First-principles data

At the r2SCAN+rVV10 level, the band of the skeletal bend at N bonded to two Au and two C (mixed with the antisymmetric Au-N stretch of N bonded to two Au and two C; the lower in wavenumber of 2 such; one mode per cell) at the reacting site after the step SiMe3(NMe2) → SiMe3* + NMe2* on bare Au(111) (1.2 nm² cell) (remark: such values missed their lab check in r2SCAN+rVV10; the real surface's full reconstruction is left out; the product may have lower forms) shows a ν̃_harm of 378 cm⁻¹ and a harmonic frequency of the deuterated isotopologue (D replacing H) of 332 cm⁻¹.
According to RPBE at r2SCAN's lattice, Mg at the Si position (Mg(Si)) in 4H-SiC (4H polytype, charge -1, nearly C3v symmetry, local vibrational mode: the 2nd highest of 4, mostly of atoms other than the defect's Mg, in a phonon gap) (remark: its lab check passed, but had no case like this) has a harmonic vibrational frequency (96-site supercell, single k-point) of 668 cm⁻¹.
At the rev-vdW-DF2 level, the band of the antisymmetric Mo-O stretch of O bonded to Hf and Mo (one mode per cell) at the reacting site after the step O-H* + MoO2Cl2 → O-MoO2Cl* + HCl on OH-terminated amorphous HfO₂ (6.7 OH nm⁻²) (1.2 nm² cell) (remark: such values missed their lab check in r2SCAN+rVV10; one small patch, and a learned potential made the glass; the product may have lower forms) shows a ν̃_harm of 766 cm⁻¹.
At the r2SCAN meta-GGA level, the N-N pair (Nᵢ–Nᵢ) in GaN (charge +1, C1 symmetry, local vibrational mode: the 2nd highest of 7, shared by the defect's N and N) shows a ν_harm of 1192 cm⁻¹, a vibrational frequency in the harmonic approximation with both defect N atoms labeled as ¹⁵N rather than ¹⁴N of 1160 cm⁻¹ and an ω_harm (¹⁴N → ¹⁵N at an N 1.40 Å from the defect N) of 1185 cm⁻¹.
At the rev-vdW-DF2 level, the band of the Si-O stretch of OH bonded to Si (mixed with the bend of OH bonded to Si; motion of the slab's own bonds; the higher in wavenumber of 2 such; one mode per cell) at the reacting site before the step O-H* + O-SiH3* → (O)2SiH2* + H2 (earlier: SiH3(NiPr2) binds at O-H and loses NiPr2 as HNiPr2) on OH-terminated amorphous SiO₂ (4.1 OH nm⁻²) (1.5 nm² cell) (remark: such values missed their lab check in r2SCAN+rVV10; one small patch, and a learned potential made the glass) shows a ν̃_harm of 1033 cm⁻¹.
At the r2SCAN+rVV10 level, the band of the up-and-down vibration of H bonded to three Mo (mixed with the in-plane vibration of H bonded to three Mo; one mode per cell) at the reacting site after the step NH3 → NH2* + H* (NH3 dissociates at a bond to H) on Mo(110), with half a layer of O in threefold hollows (2×1) (1.1 nm² cell) (remark: such values missed their lab check in r2SCAN+rVV10; the product may have lower forms) shows a ν̃_harm of 1348 cm⁻¹ and a harmonic frequency of the deuterated isotopologue (D replacing H) of 954 cm⁻¹.
At the HSE06 hybrid DFT level, the F-F pair (Fᵢ–Fᵢ) in Ge (at the measured lattice, charge 0, C2h symmetry, local vibrational mode: the highest of 4, shared by the defect's F and F) (remark: the cell may be too small) shows a harmonic vibrational frequency (64-site supercell, single k-point) of 442 cm⁻¹.
At the r2SCAN+rVV10 level, the band of the bend of CH bonded to two C and Pt (mixed with the rock of CH3 bonded to Pt; the 5th highest in wavenumber of 5 such; 3 modes per cell) at the reacting site after the step Pt(MeCp)Me3 → C9H15Pt* + H* (Pt(MeCp)Me3 dissociates at a C-H bond of the ring's methyl) on Ru(0001), with a quarter layer of O in hcp hollows (2×2) (1.0 nm² cell) (remark: such values missed their lab check in r2SCAN+rVV10; the product may have lower forms) shows an intensity-weighted average harmonic wavenumber of 810 cm⁻¹ and a harmonic frequency of the deuterated isotopologue (D replacing H) of 616 cm⁻¹.
According to PBEsol at r2SCAN's lattice, Ga on Al's site next to interstitial H in θ-Al2O3 in C2/m (charge -1, C1 symmetry, local vibrational mode: the 2nd highest of 3) has a ν_harm of 1739 cm⁻¹.
At the r2SCAN+rVV10 level, the band of the Si-Cl stretch of Cl bonded to Si (one mode per cell) at the reacting site before the step Cl* + H* → HCl(g) (with both atoms from the first of two neighbouring top atoms that aren't dimerised (SiH-Cl and SiH-H); each site atom also has an outer H) on Si(001)-(2×1) surface terminated with hydrogen except at the reaction site (2.4 nm² cell) shows a ν̃_harm of 533 cm⁻¹ and a harmonic frequency of the deuterated isotopologue (D replacing H) of 525 cm⁻¹.
According to rev-vdW-DF2, the band of the antisymmetric Si-Cl stretch of Cl bonded to Si (one mode per cell) at the reacting site after the step N-H* + SiHCl3 → N-SiHCl2* + HCl on (0001)-oriented β-Si₃N₄ with 6.0 NH₂ and 6.0 NH surface species per nm² (1.5 nm² cell) (remark: such values missed their lab check in r2SCAN+rVV10; the product may have lower forms; less sure, as it couples to atoms that were held) has a ν̃_harm of 529 cm⁻¹.
According to r2SCAN+rVV10, the band of the O-H stretch of OH bonded to Al and In (one mode per cell) at the reacting site after the step O-H* + O-AlCl2* → (O)2AlCl* + HCl (earlier: AlCl3 monomer binds at O-H and loses Cl as HCl) on OH-terminated amorphous InGaZnO₄ (6.9 OH nm⁻²) (1.2 nm² cell) (remark: such values missed their lab check in r2SCAN+rVV10; one small patch, and a learned potential made the glass; other bonds also changed, which the equation doesn't show; the product may have lower forms) has a ν̃_harm of 3836 cm⁻¹, an anharmonic wavenumber estimated from a Morse potential of 3650 cm⁻¹ and a harmonic frequency of the deuterated isotopologue (D replacing H) of 2793 cm⁻¹.
According to r2SCAN meta-GGA, the Ti-N pair (Ti(In)–N(O)) in cubic In₂O₃ (charge +2, C1 symmetry, local vibrational mode: the 2nd highest of 2) (remark: its lab check passed, but had no case like this; may lie within the host's longitudinal optical band) has a ν_harm of 660 cm⁻¹ and a harmonic wavenumber after ¹⁴N → ¹⁵N isotopic substitution at the defect N atom of 650 cm⁻¹.
According to HSE06 at r2SCAN's lattice, the vacancy-B pair (V(O)–B(Mg)) in MgO (charge 0, Cs symmetry, local vibrational mode: the 2nd highest of 2, an asymmetric O-B-O stretch) (remark: its lab check passed, but had no case like this; may lie within the host's longitudinal optical band) has a ν_harm of 808 cm⁻¹.
According to RPBE at r2SCAN's lattice, the N-Be pair (N(As)–Be(Ga)) in GaAs (charge -1, C3v symmetry, local vibrational mode: the 2nd highest of 4, shared by the defect's N and Be, 2-fold degenerate) has a harmonic vibrational frequency (64-site supercell, single k-point) of 473 cm⁻¹.
According to HSE06 at r2SCAN's lattice, the Si-Ca pair (Si(Y)–Ca(Y)) in C-type Y₂O₃ (charge 0, C1 symmetry, local vibrational mode: the 3rd highest of 4, mainly a stretch of O-Si) (remark: its lab check passed, but had no case like this) has a ν_harm of 764 cm⁻¹.